DFT (PBEsol) predicts that orthorhombic CoFeNiPt (Pmmm) (-0.8% [001] uniaxial strain) (remark: doubtful) has a mean strain normal to the load axis of 0.257 %.
DFT (PBE) gives hexagonal Al₃C₅Zr₃ (P6₃/mmc) (-1% [11̄00] uniaxial strain) a mean strain normal to the load axis of 0.215 %.
DFT (PBEsol) gives rhombohedral perovskite potassium niobium oxide (-2% [112̄0] uniaxial strain) a mean strain normal to the load axis of 0.719 %.
DFT (PBEsol) gives tetragonal BaNiS₂ (P4/nmm) (+1% [110] uniaxial strain) a mean strain normal to the load axis of -0.189 %.
DFT (PBEsol) predicts that SrFeCO2 (P4/mmm) (-3% uniaxial strain along [001]) has a mean strain normal to the load axis of 0.555 %.
DFT (PBEsol) predicts that B20 cobalt monosilicide (-3% [110] uniaxial strain) (remark: doubtful) has a mean strain normal to the load axis of 0.852 %.
rVV10 predicts that trigonal Mo₂SeTe₃ (P3m1) (+1% [0001] uniaxial strain) has a mean strain normal to the load axis of -0.085 %.
DFT (PBEsol) predicts that Sc2InAl2N5 (R-3m) (+2% uniaxial strain along [0001]) has a mean strain normal to the load axis of -0.330 %.